Calculated properties

WSi2 (space group I4/mmm), nitrogen hopping between interstitial positions, parallel to the (001) plane, where diffusion is fastest, p(N2) = 1 bar, dilute limit, compound formation neglected | PBEsol + harmonic transition-state theory on rescaled r2SCAN geometries and vibrations (remark: not checked against measurements) | log10 of the permeability in atoms/(m s) (100 °C): -31.6 | log10 of the permeability in atoms/(m s) (400 °C): -9.8 | log10 of the permeability in atoms/(m s) (800 °C): 0.4
ZrN (space group Fm-3m), sulfur hopping between interstitial positions, ground state S on a N site with the N atom pushed out, 1 bar each of H2S and H2, dilute limit, no compound formation | RPBE + harmonic transition-state theory on rescaled r2SCAN geometries and vibrations (remark: not checked against measurements; the lowest interstitial has a host atom off its site, which may take a high barrier to reach; in the undisturbed crystal it would dissolve less, bind to vacancies much more strongly and perhaps move faster; the small cell strains the interstitial, raising its energy; the small cell strains the saddle, raising its energy; a lower path may have been missed) | log10 of the permeability in atoms/(m s) (100 °C): -94.3 | log10 of the permeability in atoms/(m s) (400 °C): -43.6 | log10 of the permeability in atoms/(m s) (800 °C): -19.9
NiSi2 (space group Fm-3m), fluorine hopping between interstitial positions, F2 pressure of 1 bar, dilute limit assumed, compound phases excluded | r2SCAN+rVV10 + harmonic transition-state theory on rescaled r2SCAN geometries and vibrations (remark: not checked against measurements) | log10 of the permeability in atoms/(m s) (800 °C): 15.7
TiAl3 (space group I4/mmm), S migration by the interstitial mechanism, in the fastest direction, within the (001) plane, under 1 bar of S2, as if the solution stayed dilute and no compound formed | r2SCAN + harmonic transition-state theory (remark: not checked against measurements; one saddle of the network is mostly a move of host atoms, with an assumed prefactor) | log10 of the permeability in atoms/(m s) (100 °C): -10.9 | log10 of the permeability in atoms/(m s) (400 °C): 1.6 | log10 of the permeability in atoms/(m s) (800 °C): 7.4
WC (space group P-6m2), F migration by the interstitial mechanism, on the way F takes a site of C and pushes that atom out, in the fastest direction, along [001], under 1 bar each of HF and H2, as if the solution stayed dilute and no compound formed | r2SCAN+rVV10 + harmonic transition-state theory on rescaled r2SCAN geometries and vibrations (remark: not checked against measurements; a lower path may have been missed) | log10 of the permeability in atoms/(m s) (100 °C): -99.0 | log10 of the permeability in atoms/(m s) (400 °C): -46.9 | log10 of the permeability in atoms/(m s) (800 °C): -22.6
Ti2CN (space group I41/amd), chlorine hopping between interstitial positions, parallel to [001], the direction of highest diffusivity, in Cl2 gas at 1 bar, treated as a dilute solid solution with no compound phases, at equilibrium Cl replaces one C and pushes it off its site | r2SCAN + harmonic transition-state theory (remark: not checked against measurements; the lowest interstitial has a host atom off its site, which may take a high barrier to reach; in the undisturbed crystal it would dissolve less, bind to vacancies much more strongly and perhaps move faster; the small cell strains the interstitial, raising its energy; the small cell strains the saddle, raising its energy; a lower path may have been missed; reaching this path from the most stable site may cost more) | log10 of the permeability in atoms/(m s) (100 °C): -130.8 | log10 of the permeability in atoms/(m s) (400 °C): -64.8 | log10 of the permeability in atoms/(m s) (800 °C): -34.2
W2C (space group P-31m), Cl migration by the interstitial mechanism, in the fastest direction, within the (001) plane, under 1 bar each of HCl and H2, as if the solution stayed dilute and no compound formed | PBEsol + harmonic transition-state theory on rescaled r2SCAN geometries and vibrations (remark: not checked against measurements; reaching this path from the most stable site may cost more) | log10 of the permeability in atoms/(m s) (100 °C): -78.7 | log10 of the permeability in atoms/(m s) (400 °C): -36.3 | log10 of the permeability in atoms/(m s) (800 °C): -16.5
Ni2Al3 (space group P-3m1), nitrogen hopping between interstitial positions, fast-diffusion direction, which lies in the (001) plane, NH3/H2 atmosphere at 1 bar per gas, dilute-limit model excluding compound formation | r2SCAN+rVV10 + harmonic transition-state theory on rescaled r2SCAN geometries and vibrations (remark: not checked against measurements; the lowest interstitial has a host atom off its site, which may take a high barrier to reach; in the undisturbed crystal it would dissolve less, bind to vacancies more strongly and perhaps move faster; the barrier within one plane is at rougher settings; one hop wasn't confirmed by a DFT saddle, so a barrier may be higher; reaching this path from the most stable site may cost more) | log10 of the permeability in atoms/(m s) (100 °C): -2.8 | log10 of the permeability in atoms/(m s) (400 °C): 8.7 | log10 of the permeability in atoms/(m s) (800 °C): 14.3
TiSi2 (space group Cmcm), chlorine hopping between interstitial positions, chlorine substitutes for and ejects a lattice silicon atom during migration, along [001], where diffusion is fastest, exposed to Cl2 gas at 1 bar, hypothetical dilute solid solution with no compound formed | PBEsol + harmonic transition-state theory on rescaled r2SCAN geometries and vibrations (remark: not checked against measurements; one hop wasn't confirmed by a DFT saddle, so a barrier may be higher; reaching this path from the most stable site may cost more) | log10 of the permeability in atoms/(m s) (100 °C): -72.2 | log10 of the permeability in atoms/(m s) (400 °C): -32.0 | log10 of the permeability in atoms/(m s) (800 °C): -13.4
TaC (space group Fm-3m), bromine hopping between interstitial positions, resting configuration: Br substitutes for C and expels it, in Br2 gas at 1 bar, ideal dilute solution without compound formation | r2SCAN+rVV10 + harmonic transition-state theory on rescaled r2SCAN geometries and vibrations (remark: not checked against measurements; the small cell strains the interstitial, raising its energy; the small cell strains the saddle, raising its energy; a lower path may have been missed) | log10 of the permeability in atoms/(m s) (100 °C): -185.2 | log10 of the permeability in atoms/(m s) (400 °C): -95.0 | log10 of the permeability in atoms/(m s) (800 °C): -53.2
Nb4N3 (space group I4/mmm), chlorine hopping between interstitial positions, chlorine substitutes for and ejects a lattice nitrogen atom during migration, along [001], where diffusion is fastest, exposed to HCl and H2 at 1 bar each, hypothetical dilute solid solution with no compound formed | r2SCAN + harmonic transition-state theory (remark: not checked against measurements; the small cell strains the saddle, raising its energy; a lower path may have been missed) | log10 of the permeability in atoms/(m s) (100 °C): -85.4 | log10 of the permeability in atoms/(m s) (400 °C): -39.6 | log10 of the permeability in atoms/(m s) (800 °C): -18.3
RhSi (space group Pnma), He migration by the interstitial mechanism, on the way He takes a site of Si and pushes that atom out, in the fastest direction, along [010], under 1 bar of He, as if the solution stayed dilute and no compound formed | PBEsol + harmonic transition-state theory on rescaled r2SCAN geometries and vibrations (remark: not checked against measurements) | log10 of the permeability in atoms/(m s) (100 °C): -46.9 | log10 of the permeability in atoms/(m s) (400 °C): -18.8 | log10 of the permeability in atoms/(m s) (800 °C): -5.8